gaseous AlMeCl (name: chloro(methyl)aluminium) was studied in ωB97M-V//ωB97X-D3(BJ), where its adiabatic ionisation potential (AIP) equals 6.82 eV.
Within scalar-relativistic PBE0, an isolated system of one neutral strontium atom and one neutral palladium atom (lowest-lying state found, unrestricted orbitals) (remark: unlike r2SCAN's) is found to have a net unpaired electron count at an internuclear distance of 0.45 Å of 2.
A metal with a share of the trapped electrons at interstitial H (charge -1; with two electrons trapped on metals) in amorphous InGaZnO4 of low density (5.24 g/cm³) was studied in HSE06 on r²SCAN geometries (remark: such values missed their lab check; a learned potential made the glass; most sites include a lasting rearrangement of the glass; most sites are probably less stable than at charge +1), where its ⁷¹Ga nuclear quadrupole coupling constant C_Q (mean absolute value, 10 sites with Ga in that position) equals 23.0 MHz, its smallest absolute ⁷¹Ga NQCC (C_Q) across 10 sites where that atom is Ga equals 12.5 MHz, its max abs(C_Q) of ⁷¹Ga for 10 sites with Ga as that atom equals 36.4 MHz and its ⁷¹Ga NMR C_Q magnitude spread (1σ, 10 sites where that atom is Ga) equals 8.9 MHz.
Within LDA, wurtzite Zn0.67Mg0.33O with Sn on 4.17% of the cation sites and compensating vacancies on 4.17% of the cation sites (stress-free, one quasi-random Zn28Mg16Sn2O48 cell, single domain) (remark: the same calculation in r2SCAN+rVV10 missed its lab check) is found to have a 31 component of the piezoelectric strain tensor d of -13.6 pm/V and a 15 component of the piezoelectric strain tensor d of -9.1 pm/V.
a near-interface C_Si defect in SiO2/4H-SiC(1-100) (2.0 Å inside the 4H-SiC as measured from interface 1, site with 4 bonds to C) was studied in HISS (remark: one site in one model; includes a wider rearrangement of the stack; the same calculation in HSE06 missed its lab check), where its effective correlation energy U_eff at charge state +1 equals 1.70 eV.
a short-circuited CoAl/KNbO3/CoAl (001) heterostructure with Co-terminated CoAl and with KNbO3 in the tetragonal P4mm phase (17-cation-layer film, KO termination, CsCl-structured CoAl strained to the film lattice, abrupt monodomain model) was studied in PBEsol on r²SCAN+rVV10 geometries (remark: the same calculation in r2SCAN+rVV10 missed its lab check; sensitive to spin; carriers spilled into the film in r2SCAN+rVV10, so barriers and fields reflect a pinned band edge, not the interface; includes any change in the interface's bonding), where its n-type Schottky barrier for P away from the electrode relative to P toward it equals 0.64 eV.
Within scalar-relativistic ωB97M-V, an isolated pair of neutral B and Os atoms (lowest electronic state found, relative to the separate atoms) (remark: not checked against measurements) is found to have a V(r = 0.5 Å) of 589.4 eV and a V(r = 0.6 Å) of 328.7 eV.
Within PBEsol + Landauer transport, the Σ17 (530)[001] symmetric tilt grain boundary in C11b MoSi2 (remark: the same calculation in r2SCAN missed its lab check on pure metals' clean boundaries; sensitive to the cell, as the crystal has few channels) is found to have a resistance–area product (RA) of 9.42 fΩ m², an average reflection probability R of 53.3 % and a Landauer conductance per unit area of 0.05656 ×10¹⁵ S/m².
the homogeneous gas-phase protolytic reaction between MoOCl4 and N2H4 producing MoO(NH2NH)Cl3 and HCl was studied in PW6B95-D3(BJ)//ωB97X-D3(BJ) (remark: the same calculation in ωB97M-V missed its lab check on activation energies), where its enthalpy of the singlet transition state relative to the separated reactants at 298 K equals -30.3 kJ/mol.
Within rev-vdW-DF2 on r²SCAN+rVV10 geometries, one Ar atom in amorphous Si3N4 network (most favorable site in one cell, center to nearest glass atom 2.36 Å before insertion, shortest contact after insertion 2.57 Å for Ar–N) (remark: not checked against measurements; a learned potential made the glass) is found to have a dissolution energy (referenced to the free gas, negative if favorable) of 1.50 eV.
Within r²SCAN ΔSCF on r²SCAN+rVV10 geometries, a Cl atom (in ClF2; bonded to 2 F, and to O of the surface) of reacted ClF3 (split into ClF2HO (with OH from the slab, with no bond to the surface) and F (on Si)) on α-cristobalite SiO2 (101) with silanol number α_OH = 4.9 nm⁻² (single silanols) (coverage = 0.61/nm2) (remark: not checked against measurements; other products may be lower) is found to have an initial-state contribution to the chlorine 2p3/2 chemical shift from chlorine with 3 bonded fluorine neighbours in ClF3 vapour of -1.16 eV.
Within RPBE//rev-vdW-DF2, Al(CH3)3 adsorbed on Al-terminated RuAl(100) with 14.9 × 10¹⁴ atoms/cm² of predeposited Al (surface cell area 1.07 nm²) (remark: the same calculation in rev-vdW-DF2 missed its lab check on clean surfaces; an adsorbed state may be short-lived; the layer is metastable; it binds differently on the clean surface) is found to have a ΔE_ads relative to the clean surface (positive = weaker adsorption) of 0.63 eV.
Within ωB97M-V//ωB97X-D3(BJ), the gas-phase EI fragmentation MoOF2 + e⁻ → [MoOF]⁺ + F + 2e⁻ (remark: not checked against measurements) is found to have a thermochemical threshold at 0 K of 13.97 eV.
the gas-phase reaction HfI4 + Si(OOH)(OSiH3)3 → Hf(OOSi(OSiH3)3)I3 + HI (second reactant: a molecular model of a hydroperoxide; surface modeled: silica) was studied in ωB97M-V//ωB97X-D3(BJ) (remark: another of the model's groups binds in the highest saddle, which may lie too low), where its Eckart transmission coefficient for the highest-energy transition state at 100 °C equals 1, its Eckart transmission coefficient for the highest-energy transition state at 200 °C equals 1, its Eckart transmission coefficient for the highest-energy transition state at 300 °C equals 1 and its Eckart transmission coefficient for the highest-energy transition state at 400 °C equals 1.
Within CCSD(T)//ωB97X-D3(BJ), the gas-phase DEA pathway from SeH(CF3) to the fragment anion CF3⁻ and its neutral counterpart SeH (remark: not checked against measurements) is found to have a thermochemical threshold at 0 K of 0.95 eV.
Within rev-vdW-DF2//r²SCAN+rVV10, an inhibitor layer of iodoethane (bound by EtI + H* → C2H5* + HI) on a-Al2O3 (7.2 OH/nm²) (1.11 nm² supercell) (remark: r2SCAN+rVV10 missed its lab check on layers' densities and losses; one patch of a glass that a learned potential made; the full layer is unfavourable at 200 °C and 100 Pa; the slab has a lower form) is found to have a reaction energy per added molecule from 3.6 to 4.5 per nm² of 0.54 eV and a reaction energy per added molecule from 4.5 to 5.4 per nm² of 0.91 eV.